Simulation summary

According to SevenNet-l3i5 (machine-learned potential), La4B2O3N2 (Cm) has an aggregate shear-wave velocity V_S of 2.647 km s⁻¹ and a Debye temperature (elastic) of 361.9 K.
At the PET-OMAD-S+D3(BJ) (machine-learned potential) level, Rb4K4Ag4As3P (Cm) shows an aggregate shear-wave velocity V_S of 1.791 km s⁻¹ and a Debye temperature (elastic) of 196.1 K.
According to GGA-PBEsol, Ti3CrRu4 (P4/mmm) has an aggregate shear-wave velocity V_S of 3.417 km s⁻¹ and a Debye temperature (elastic) of 474.0 K.
At the PET-OMAD-S (machine-learned potential) level, ZnHgSeTe (C2) shows an aggregate shear-wave velocity V_S of 1.596 km s⁻¹ and a Debye temperature (elastic) of 175.4 K.
At the SevenNet-l3i5 (machine-learned potential) level, La4PSb2As (Cmmm) shows an aggregate shear-wave velocity V_S of 2.249 km s⁻¹ and a Debye temperature (elastic) of 235.0 K.
At the SevenNet-0 (machine-learned potential) level, Sr2CuAu3Sn4 (P1) shows an aggregate shear-wave velocity V_S of 1.149 km s⁻¹ and a Debye temperature (elastic) of 131.8 K.
According to SevenNet-0 (machine-learned potential), Zr4AsSeS4 (Cm) has an aggregate shear-wave velocity V_S of 2.374 km s⁻¹ and a Debye temperature (elastic) of 280.2 K.
At the MACE-MPA-0 (machine-learned potential) level, MgZnSn2P4O16 (C2/m) shows an aggregate shear-wave velocity V_S of 3.526 km s⁻¹ and a Debye temperature (elastic) of 503.9 K.